Calculated properties

Cu₂NiGeP₄ (space group P2₁) was studied in r²SCAN+rVV10, where its magnetization M equals 0.00 μ_B/atom.
The (112) surface of Mn2CoSi (space group P4/nmm) was studied in r2SCAN, where its specific surface energy equals 1.76 J m⁻².
MnAg₂CO₂F₆ (space group C2/m) was studied in r2SCAN, where its mass per unit volume equals 4.51 g/cc, its formation energy ΔEcp relative to the most competing phases equals -1 meV/atom and its E_coh per atom equals 4.17 eV/atom.
the (112̄0) ordered Mg₀.₅Hg₀.₂₅Cd₀.₂₅Te surface (space group R3m) was studied in r²SCAN+rVV10, where its ionization potential (IP) equals 5.56 eV.
NiCoTi₄ (space group F4̄3m) (double counting: fixed, bands: r2scan, kelvin: 600) was studied in r²SCAN+DMFT at 600 K with a fixed double counting, paramagnetic, where its DMFT-calculated electronic gap of the paramagnet equals 0.0 eV, its correlation-induced mass enhancement calculated with DMFT equals 1.20, its Sommerfeld coefficient γ per formula unit from DMFT equals 23.7 mJ/(mol K²), its largest long-lived local moment along one axis in paramagnetic DMFT equals 0.20 μB and its largest instantaneous local magnetic moment along one axis from DMFT equals 1.61 μB.
Within r²SCAN+rVV10, GeSi₂Te₅ (space group Cmcm) is found to have a mass per unit volume of 4.80 g/cc, a formation energy ΔEcp relative to the most competing phases of 46 meV/atom, an E_coh per atom of 3.31 eV/atom and a DOS at the Fermi level of 0.07 per eV per atom.
Within r2SCAN, Sc2ZrNbN5 (space group P-1) (no spin) is found to have a mass per unit volume of 5.07 g/cc and an E_coh per atom of 6.64 eV/atom.
NbCrYO₆ (space group P2₁/c) was studied in r²SCAN+U, where its mass per unit volume equals 5.33 g/cc and its formation energy ΔEcp relative to the most competing phases equals 68 meV/atom.